Calculated properties

1. SrNiSi2 (R3m), (11-20) surface, 3.9 Å film: mBEEF N(E) within ~0.2 eV of EF 0.521 states/eV per atom
2. tetragonal ordered W0.4Mo0.6 (110) (I4/mmm), 8.9 Å thick film: r²SCAN+SOC N(E) within ~0.2 eV of EF 0.743 states/eV per atom
3. WMo2ReSe8 (Pm), sheet, 2 layers: rev-vdW-DF2 N(E) within ~0.2 eV of EF 0.493 states/eV per atom
4. orthorhombic MoW2Nb (010) (Immm), 4.5 Å thick film: DFT (PBEsol) N(E) within ~0.2 eV of EF 1.232 states/eV per atom